{"compound": "CrHfCN", "space_group": "Cm", "method": "revTPSS", "maximum local spin moment [Bohr magnetons]": 2.188}
{"compound": "KAuFeF₅", "space_group": "Imma", "method": "PBE+U", "maximum local spin moment [Bohr magnetons]": 4.380}
{"compound": "Ag₂NiF₅", "space_group": "C2/c", "method": "r²SCAN", "maximum local spin moment [Bohr magnetons]": 1.830}
{"compound": "CoCu₃", "space_group": "Fm3̄m", "method": "HSE06", "maximum local spin moment [Bohr magnetons]": 1.950}
{"compound": "Sc3V2Si3", "space_group": "P63/mcm", "method": "PBE", "maximum local spin moment [Bohr magnetons]": 0.000}
{"compound": "FePt₃Co₂", "space_group": "Pmmm", "method": "WC", "maximum local spin moment [Bohr magnetons]": 3.058}
{"compound": "K₂Ti₇Mn₂O₁₉", "space_group": "C2/m", "method": "r²SCAN", "maximum local spin moment [Bohr magnetons]": 2.890}
{"compound": "Na₂La₂Mn₃O₁₀", "space_group": "I4/mmm", "method": "r²SCAN", "maximum local spin moment [Bohr magnetons]": 2.940}
{"compound": "Li2Ti2MnO7", "space_group": "P21/m", "method": "PBE+U", "maximum local spin moment [Bohr magnetons]": 3.040}
{"compound": "Ti₅VSn₃", "space_group": "P6₃/mcm", "method": "PBE", "maximum local spin moment [Bohr magnetons]": 0.000}
{"compound": "Cr₉FeB₆", "space_group": "I4/m", "method": "PBE", "maximum local spin moment [Bohr magnetons]": 1.020}
{"compound": "CoSe", "space_group": "P63/mmc", "method": "revPBE", "remark": "doubtful", "maximum local spin moment [Bohr magnetons]": 0.300}
{"compound": "MnFe₁₀Cu₄Ge₅", "space_group": "R3̄m", "method": "PBE", "maximum local spin moment [Bohr magnetons]": 2.580}
{"compound": "Ti₅Cr₂Cu₂₁", "space_group": "P3̄m1", "method": "PBE", "maximum local spin moment [Bohr magnetons]": 3.390}
{"compound": "MgNi₁₁O₁₆", "space_group": "C222", "method": "r²SCAN", "maximum local spin moment [Bohr magnetons]": 1.620}
{"compound": "Li₆CuVF₁₂", "space_group": "R3̄", "method": "r²SCAN", "maximum local spin moment [Bohr magnetons]": 1.050}